[ωB97X-D3(BJ)] gaseous PbH4⁻, doublet, anion of: lead tetrahydride (remark: the ion is at best metastable): Hirshfeld charge on the Pb atom = -0.21 e, least positive Hirshfeld charge on one H atom = -0.21 e, most positive Hirshfeld charge on one H atom = -0.18 e, Hirshfeld spin population on the Pb atom = 0.39, lowest Hirshfeld spin population on one H atom = 0.01, highest Hirshfeld spin population on one H atom = 0.29
[ωB97X-D3(BJ)] gaseous Pb(OH)3⁻, singlet, anion of: trihydroxolead: Hirshfeld charge on the Pb atom = 0.27 e, Hirshfeld charge on each hydroxo ligand = -0.42 e
[ωB97X-D3(BJ)] gaseous PbS, name: lead monosulfide: Hirshfeld charge on the Pb atom = 0.41 e, Hirshfeld charge on the S atom = -0.41 e